Simulation summary

Cs<sub>4</sub>SiCN<sub>4</sub> (C2/m) by r2SCAN -> mean distance from the Cs site to its first shell of neighbours 3.259 Å
Cs4H4TeS3 (Cm) by PBEsol -> mean distance from the Cs site to its first shell of neighbours 3.083 Å